{"compound": "SrLa3O4Se3", "space_group": "Amm2", "method": "r²SCAN", "La 5d PDOS per atom integrated over occupied states": 1.3, "band center ε_5d − EF of occupied La states [eV]": -2.57, "La 4f PDOS per atom integrated over occupied states": 0.2, "band center ε_4f − EF of occupied La states [eV]": -1.80, "O 2p PDOS per atom integrated over occupied states": 4.8, "band center ε_2p − EF of occupied O states [eV]": -2.15}
{"compound": "CaCo2Ga", "space_group": "R-3m", "method": "r²SCAN", "reflectance at a wavelength of 450 nm [%]": 46, "reflectance at a wavelength of 550 nm [%]": 49, "reflectance at a wavelength of 633 nm [%]": 50, "reflectance at a wavelength of 650 nm [%]": 53}
{"compound": "CrZrF6", "space_group": "I4/mmm", "method": "r2SCAN+U", "CBM effective mass [mₑ]": 1.80}
{"compound": "Ca3ThPu2N6", "space_group": "C2/m", "method": "r²SCAN", "⟨q_Bader⟩(Ca) [e]": 1.46, "⟨q_Bader⟩(Th) [e]": 2.31, "⟨q_Bader⟩(Pu) [e]": 2.00, "⟨q_Bader⟩(N) [e]": -1.78}
{"compound": "MgFe2Cl8", "space_group": "C2/m", "method": "r2SCAN+U+rVV10", "remark": "Some of its fitted couplings may be false, so none of these values can be relied on", "avg. spin mag. moment per Fe (own + induced) [μB]": 5}
{"compound": "TmPdAl", "space_group": "Pnma", "method": "r²SCAN", "size of the Al NMR quadrupolar coupling CQ [MHz]": 4.36, "position of the highest-frequency peak in the aluminum NQR spectrum [MHz]": 1.18}
{"compound": "EuCdPb", "space_group": "P63mc", "method": "r²SCAN", "zz component of the Eu electric-field-gradient tensor in its principal axis system [×10²¹ V/m²]": -0.14, "EFG asymmetry (Eu)": 0.00, "size of the Eu NMR quadrupolar coupling CQ [MHz]": 3.13, "position of the highest-frequency peak in the europium NQR spectrum [MHz]": 0.938, "zz component of the Cd electric-field-gradient tensor in its principal axis system [×10²¹ V/m²]": 4.59, "EFG asymmetry (Cd)": 0.00}
{"compound": "YCo2NiGa4", "space_group": "R-3m", "method": "r²SCAN", "zz component of the Y electric-field-gradient tensor in its principal axis system [×10²¹ V/m²]": -0.83, "EFG asymmetry (Y)": 0.81, "zz component of the Co electric-field-gradient tensor in its principal axis system [×10²¹ V/m²]": -0.89, "EFG asymmetry (Co)": 0.29, "size of the Co NMR quadrupolar coupling CQ [MHz]": 9.05, "position of the highest-frequency peak in the cobalt NQR spectrum [MHz]": 1.92}
{"compound": "RbBaUO4", "space_group": "I4mm", "method": "r2SCAN+U", "shortest U–O distance [Å]": 2.05, "shortest Ba–O distance [Å]": 2.65, "shortest Rb–O distance [Å]": 2.72}
{"compound": "Au3Sn2Bi", "space_group": "P21/m", "system": "119Sn Mössbauer spectrum", "method": "r²SCAN", "mean isomer shift δ with respect to CaSnO3 or SnO2 [mm/s]": 2.38}
{"compound": "BiCuW2O8", "space_group": "P-1", "method": "r²SCAN", "modulus of rigidity [GPa]": 45.3, "elastic modulus (E) [GPa]": 117, "Poisson coefficient": 0.29, "crystallographic density Dx [g/cm^3]": 7.98, "B [GPa]": 79.7, "elastic anisotropy (universal index)": 1.3}
{"compound": "LaYF6", "space_group": "P42/m", "method": "HSE", "theoretical lowest direct bandgap [eV]": 9.35, "theoretical fundamental gap including spin–orbit effects [eV]": 9.30}
{"compound": "C30H24Cl2N8O2", "space_group": "P-1", "method": "r2SCAN+rVV10", "hole band mass in a direction inclined at 8° to [001] [mₑ]": 2.4, "effective mass of holes at 13° to the b-axis [mₑ]": 8.8, "hole eff. mass (6° from bc-plane normal) [mₑ]": 38}
{"compound": "La2Pd5Cu2", "space_group": "P4/mmm", "method": "r²SCAN", "La 5d projected DOS at the Fermi level (states/eV per La atom)": 0.33, "La 4f projected DOS at the Fermi level (states/eV per La atom)": 0.065, "Pd 4d projected DOS at the Fermi level (states/eV per Pd atom)": 0.12, "Cu 3d projected DOS at the Fermi level (states/eV per Cu atom)": 0.10}
{"compound": "C15H16INO", "space_group": "P-1", "method": "HSE", "theoretical lowest direct bandgap [eV]": 2.47, "theoretical fundamental gap including spin–orbit effects [eV]": 2.25, "theoretical minimum direct band gap with spin-orbit coupling [eV]": 2.28}
{"compound": "Ca2Mg6Ge3", "space_group": "P-62m", "method": "r²SCAN", "interband contribution to ε2 at 0.5 eV": 40, "interband contribution to ε2 at 0.75 eV": 20, "interband contribution to ε2 at 1 eV": 8.6, "interband contribution to ε2 at 1.25 eV": 12, "interband contribution to ε2 at 1.5 eV": 22, "interband contribution to ε2 at 2 eV": 20}